Simulation summary

RPBE//PBE0-D3(BJ) gives the gas-phase reaction Al(CH3CH(CH2)CH3)2(Me-amd) → Al(CH3NC(CH2)NCH3)(CH3CH(CH2)CH3) + CH3CH(CH3)CH3 (Me-amd: N,N'-dimethylacetamidinate) (remark: the same calculation in ωB97M-V missed its lab check on main-group barriers) a ΔH‡(298 K), single step of 238.2 kJ mol⁻¹.
r2SCAN+rVV10//rev-vdW-DF2 gives scission of surface-bound Al(CH<sub>3</sub>)<sub>3</sub> into surface-bound Al(CH<sub>3</sub>)<sub>2</sub> and CH<sub>3</sub> on Ru(0001) predosed with Al to 13.8 atoms/nm² (periodic surface cell of 1.02 square nanometres) (remark: the same calculation in rev-vdW-DF2 missed its lab check on clean surfaces' barriers; an adsorbed state may be short-lived; the surface itself rearranges; the top lies below the separated reactants or products) a reaction barrier measured from the adsorbed reactant of -0.10 eV.
r2SCAN+rVV10 gives a 3-atom Au cluster on monolayer 1T-HfS2 (lowest heaped or upright form) a min. d(Au–Au), intracluster of 2.58 Å, a min. distance to a surface sulfur atom of 2.29 Å, a net Bader charge of the cluster of 0.28 e, a net spin magnetisation of the cluster by Hirshfeld partitioning of 0.0 μB and an adhesion energy relative to the free cluster frozen in its supported geometry (positive = bound) of 2.73 eV.
r²SCAN predicts that an In atom (neighbours O at 2.14, 2.14, 2.16, 2.25 and 2.31 Å; nearest metal In at 3.29 Å; 4.64 Å from the defect) at an O vacancy (charge +1; the missing O was bonded to 1 In, 1 Ga and 2 Zn; nearest metals Ga at 1.6 Å, In at 2.1 Å, Zn at 2.2 Å, Zn at 2.9 Å and Zn at 2.9 Å) in a-In–Ga–Zn–O with cation ratio In:Ga:Zn = 5:1:6 (remark: a learned potential made the glass; it may ionize in a larger cell; this form is never the stable one in HSE06) has a s contribution to the local spin moment in the PAW sphere of 0.002 electrons, an on-site p spin magnetisation within the PAW radius of 0.000 electrons and a d-orbital spin population in the atom's PAW sphere of 0.000 electrons.
DD-PBE0 on r2SCAN+rVV10 geometries predicts that TiO<sub>2</sub> (rutile) ((111)-oriented film under -0.5% biaxial strain, space group C2/m) (remark: not checked against measurements) has a calculated band-gap energy of 3.01 eV.
transition-state theory on optB88-vdW//r2SCAN+rVV10 gives the reaction B2H6 → B2H5* + H* (in which further bonds part too, opening one of the surface's Si-O bonds) on SiO<sub>2</sub> (amorphous, dried, strained exposed Si, 1.4 free OH/nm²) (1.45 nm² supercell, gas pressure 10 Pa) (remark: r2SCAN+rVV10 missed its lab check on sticking probabilities; one patch of a glass that a learned potential made; other bonds change too; the slab has a lower form) a lg(k<sub>rev</sub>/s⁻¹), T = 250 °C of -3.1.
r2SCAN-D4//PBE0-D3(BJ) gives the gas-phase reaction NbEtF4 → NbF4 + Et (remark: not checked against measurements) a bond dissociation enthalpy (BDE) at 298 K of 215.0 kJ mol⁻¹.
rev-vdW-DF2 with HSE06 band edges gives a substitutional Sb impurity at the Se site in ordered ZnSe<sub>0.25</sub>S<sub>0.75</sub> (P-43m) (atomically ordered alloy, each species in equilibrium with its pure elemental phase) (remark: not checked against measurements) a ΔH<sub>f</sub> (E<sub>F</sub> = E<sub>VBM</sub> + E<sub>g</sub>/2) of 2.85 eV and a most stable charge state with the Fermi level at midgap of -1 e.
GGA-PBEsol gives a 4-atom Al cluster on bare tetragonal W2N(001), of the β-Mo2N type (lowest form found, unreacted with the surface) (remark: the same calculation in r2SCAN+rVV10 missed its lab check; the surface is metastable, as it has a lower form) an energy gain per atom on clustering of isolated adatoms (positive if clustering is favorable) of 0.04 eV, a reaction energy for cluster(N) → cluster(N−1) + isolated adatom, all adsorbed of 0.10 eV, an energy per atom relative to the bulk metal of -0.74 eV, a binding energy per atom relative to free atoms (positive = bound) of 4.55 eV and a fragmentation energy, N → 2 + 2 atoms, both fragments adsorbed of 0.67 eV.
transition-state theory on PBE0-D3(BJ) gives the gas-phase reaction Hf(nBu)(NMe2)3 → HfH(NMe2)3 + C4H8 (C4H8: 1-butene) (remark: not checked against measurements) a log10 k∞ (s⁻¹) at 200 °C of -2.4, a log10 k∞ (s⁻¹) at 300 °C of 0.2 and a log10 k∞ (s⁻¹) at 400 °C of 2.1.
detailed balance with unit sticking on rev-vdW-DF2 gives CH3CH2OH adsorbed on Mo(110) (remark: this method missed its lab check on binding energies) a base-10 logarithm of the desorption rate constant in s⁻¹ at 200 °C of 7.5, a base-10 logarithm of the desorption rate constant in s⁻¹ at 300 °C of 9.0 and a base-10 logarithm of the desorption rate constant in s⁻¹ at 400 °C of 10.1.
optB88-vdW//rev-vdW-DF2 gives the surface reaction Ni(PF<sub>3</sub>)<sub>3</sub>_ads → Ni(PF<sub>3</sub>)<sub>2</sub>_ads + PF<sub>3</sub>_ads at the Al/Ni-terminated (110) surface of NiAl (remark: this method puts whole depositions too far uphill) a ΔE of reaction with adsorbates at infinite separation of -0.29 eV.
DD-PBE0 predicts that N on O's site in amorphous In-Zn oxide (In:Zn = 2:1) (at an O site originally bonded to In at 2.13 Å, In at 2.17 Å, In at 2.18 Å, In at 2.24 Å, Fermi level at the conduction band minimum, against ½N2 and ½O2) (remark: a learned potential made the glass; not checked against measurements, and a related check on crystals missed; one site in one model) has an energy of formation for charge state +1 of 5.00 eV and an energy of formation for charge state -1 of 4.15 eV.
transition-state theory on optB88-vdW//r2SCAN+rVV10 gives the reaction O-H* + MoCp2H2 → O-MoH2(C5H5)* + CpH (MoCp2H2 = bis(cyclopentadienyl)dihydridomolybdenum) on a-WO<sub>3</sub> surface (4.1 OH nm⁻²) representing the native oxide of tungsten (1.46 nm² supercell, gas pressure 10 Pa) (remark: not checked against measurements; one patch of a glass that a learned potential made) an E<sub>a</sub> for desorption of the gaseous product (Arrhenius, 250 °C) of 1.10 eV and a log10 of the first-order rate constant for desorption of the gaseous product in s⁻¹ at 250 °C of 8.4.
HSE06 on r2SCAN geometries predicts that an O atom (bonded to 2 In and 2 Zn; 3.43 Å from the defect) at interstitial H (charge +1; as a hydroxyl; nearest metals Zn at 2.4 Å, Zn at 2.5 Å, In at 2.8 Å, Ga at 3.0 Å and In at 3.1 Å) in amorphous In-Ga-Zn oxide (In:Ga:Zn = 2:1:2) (remark: such values missed their lab check; a learned potential made the glass) has an electric quadrupole coupling constant C_Q of the O-17 nucleus of 2.92 MHz.
binary-encounter-Bethe (BEB) theory on Hartree-Fock orbitals with an ωB97M-V threshold predicts that gaseous Cu(acac)(C2H4) (name: (acetylacetonato)(ethylene)copper) (remark: not checked against measurements; Hartree-Fock's electronic state may differ from DFT's) has a k<sub>iz</sub> (Maxwellian, T<sub>e</sub> = 2 eV) of 5.3e-16 m³/s, a k<sub>iz</sub> (Maxwellian, T<sub>e</sub> = 3 eV) of 3.6e-15 m³/s, a k<sub>iz</sub> (Maxwellian, T<sub>e</sub> = 5 eV) of 2.2e-14 m³/s and a k<sub>iz</sub> (Maxwellian, T<sub>e</sub> = 10 eV) of 1.2e-13 m³/s.
r2SCAN-D4//ωB97X-D3(BJ) predicts that the gas-phase dissociative electron attachment e⁻ + GeH3(NEt2) → GeH3 + NEt2⁻ (remark: not checked against measurements) has a thermochemical onset at 0 K of 2.05 eV.
transition-state theory on r2SCAN+rVV10 predicts that the etch step (*Ge)(*GeH)2GeH + HCl(g) → (*Ge)(*GeH)GeHCl + *GeH2 (HCl breaking the Ge-Ge chain bond) on Ge(110), with one H on each top Ge atom (1.36 nm² cell) (remark: this method missed its lab check on barriers) has a base-10 logarithm of the reaction rate in s⁻¹ per unoccupied site, starting from the gaseous reactant at 1 Torr and 25 °C of -26.0, a base-10 logarithm of the reaction rate in s⁻¹ per unoccupied site, starting from the gaseous reactant at 1 Torr and 250 °C of -13.3, a base-10 logarithm of the reaction rate in s⁻¹ per unoccupied site, starting from the gaseous reactant at 1 Torr and 600 °C of -6.4 and a common logarithm of the rate coefficient in s⁻¹ for crossing the barrier from the adsorbed state at 25 °C of -19.2.
rev-vdW-DF2//r2SCAN+rVV10 predicts that acetylacetone (enol) adsorbed on fluorinated bixbyite Y2O3(111), with 3.1 bridging F per nm² (coverage 0.52 per nm², intact) (remark: not checked against measurements; at best metastable, as a reacted form is lower in r2SCAN+rVV10) has a binding energy to the surface (negative if bound) of -1.27 eV.
PBEsol + Boltzmann transport with electron-phonon scattering predicts that B2 OsZr (remark: the same calculation in r2SCAN missed its lab check) has a resistivity due to electron-phonon scattering at 295 K of 3.95 μΩ-cm and a carrier mean free path of the electrons at 295 K, as the ρλ product over the electron-phonon resistivity of 42.4 nm.
ωB97M-V//ωB97X-D3(BJ) gives S⁻ formation from gas-phase WS<sub>2</sub>⁻ by neutral loss of WS (remark: not checked against measurements; a ground state's spin is unsure) a fragmentation energy at 0 K of 5.46 eV.
HSE06 on r2SCAN geometries gives an H atom (neighbours Zn at 1.70 Å (which has 4 O), In at 2.41 Å (4 O); nearest O at 2.34 and 2.62 Å) at an O vacancy holding two H (charge +1; as two H on metals; the missing O was bonded to 3 In; nearest metals In at 2.1 Å, In at 2.1 Å, In at 2.2 Å, Zn at 3.3 Å and Zn at 3.4 Å) in amorphous In-Zn oxide (In:Zn = 5:1) (remark: a learned potential made the glass; the structure isn't a minimum in HSE06; this form is never the stable one in HSE06) a s contribution to the local spin moment in the PAW sphere of 0.214 electrons.
r2SCAN molecular dynamics gives the recoil ejection of GeH2 from the surface of Si0.5Ge0.5(100)-(2×1), with one H on each dimer atom, then modified (added HCl: 4.9 per nm²) (kick along the outward normal to the group GeH2 as a whole, which has 1 Ge-Si and 1 Ge-Ge bonds to the surface and whose Ge lies 3.36 Å below the highest atom, 1.22 nm² cell at 0 K, one trajectory after a recoil of 5.831 eV) a force on the GeH<sub>2</sub> group directed back towards the surface at 241.94 fs of -0.02 eV/Å, a force on the GeH<sub>2</sub> group directed back towards the surface at 303.91 fs of 0.14 eV/Å, a force on the GeH<sub>2</sub> group directed back towards the surface at 371.77 fs of 0.12 eV/Å, a force on the GeH<sub>2</sub> group directed back towards the surface at 445.34 fs of -0.01 eV/Å and a force on the GeH<sub>2</sub> group directed back towards the surface at 515.44 fs of 0.02 eV/Å.
ωB97M-V/SMD//B3LYP-D4 with 12 explicit outer waters plus a DLPNO-CCSD(T) correction found without them predicts that the conversion of [Zn(C<sub>2</sub>H<sub>8</sub>N<sub>2</sub>)(H<sub>2</sub>O)<sub>4</sub>]²⁺ to [Zn(C<sub>2</sub>H<sub>8</sub>N<sub>2</sub>)<sub>2</sub>(H<sub>2</sub>O)<sub>2</sub>]²⁺ in water with uptake of one C<sub>2</sub>H<sub>8</sub>N<sub>2</sub> and loss of 2 H<sub>2</sub>O (ligand, in any protonation state: ethylenediamine) (remark: the same calculation in ωB97M-V/SMD missed its lab check; the method's mean absolute error on like measurements is 2.3 log units; a structure keeps a stray imaginary mode) has a binding constant expressed as log10 K at 25 °C of 8.2.
B3LYP-D4/C-PCM with no outer waters predicts that [Sb(NO<sub>3</sub>)(OH)<sub>2</sub>(H<sub>2</sub>O)<sub>2</sub>] dissolved in water (distorted square pyramidal, singlet, ligand bound by 1 O; ligand, in any protonation state: nitrate) has a bond distance d(O–H) for the H with the most positive atomic charge of 0.973 Å, a zero point energy E<sub>ZP</sub> of 232.4 kJ mol⁻¹ and a coordination number of Sb of 5.
rev-vdW-DF2//r2SCAN+rVV10 predicts that a full inhibitor layer of 1-hexyne (bound by BuCCH + OH* → C6H9* + H2O) on amorphous HfO<sub>2</sub> with 6.7 OH/nm² (inhibitor coverage 5.0 nm⁻² (molecules), 1.19 nm² cell) (remark: r2SCAN+rVV10 missed its lab check on layers' densities and losses; one patch of a glass that a learned potential made; the full layer is unfavourable at 200 °C and 100 Pa) has an average reaction energy per molecule of 0.73 eV and a ΔE<sub>rxn</sub> for re-adsorbing the most weakly bound molecule of 0.79 eV.
B2GP-PLYP-D3(BJ)//ωB97X-D3(BJ) predicts that the gas-phase dissociative ionization e⁻ + Sn(OtBu)2 → Sn(OtBu) + OtBu⁺ (rearranged) + 2 e⁻ (remark: not checked against measurements) has a thermochemical onset at 0 K of 9.49 eV.
r2SCAN+rVV10 predicts that O<sub>2</sub> adsorbed on OH-terminated amorphous InGaZnO<sub>4</sub> (6.9 OH nm⁻²) (molecularly adsorbed at 0.86 per nm²) (remark: one small patch, and a learned potential made the glass; the surface is metastable, as it has a lower form) has a minimum H-bond length, surface O-H···O (H···acceptor distance) of 2.25 Å and a largest change in d(O–O) from the free to the adsorbed molecule of 0.003 Å.
LDA on r2SCAN+rVV10 geometries gives Y in place of Hf paired with a vacancy of O at the 180° domain wall on (010) in polar orthorhombic (Pca21) HfO2 (with the tetragonal pattern reversed and the polar layers in register, which is locally Pbca, charge +1, defect at (0, 0, 0) and (0.25, -0.25, 0.25) of the non-polar parent's cell, 3-fold O site, one defect per 53 Å² of wall) (remark: not checked against measurements; uncorrected for its images' field, which can attract the wall) a defect binding energy at the domain wall, where positive values favor binding of 0.026 eV and an abs(E<sub>domain</sub> 1 − E<sub>domain</sub> 2) of the defect of 0.000 eV.
HISS gives H_i defect in amorphous In-Zn oxide, cation ratio In:Zn = 1:5 (average over sites) (remark: a learned potential made the glass; not checked against measurements; some of its traps are shallow in r2SCAN, and may ionise in a larger cell) a (+1/-1) transition level below the conduction band of -0.54 eV and a position of the +1/-1 charge-state transition below the conduction band bottom, once each charge state has taken any downhill hop of -0.54 eV.
ωB97M(2)//PBE0-D3(BJ) gives the gas-phase reaction ZnEtCl → ZnHCl + C2H4 (remark: not checked against measurements) a reaction enthalpy change, ΔH<sub>rxn</sub> (298 K) of 109.6 kJ mol⁻¹.
r2SCAN-D4//ωB97X-D3(BJ) predicts that the gas-phase electron-impact dissociative ionization e + SbOBr<sub>2</sub> → SbOBr⁺ + Br + 2e (remark: not checked against measurements) has a thermochemical onset at 0 K of 11.07 eV.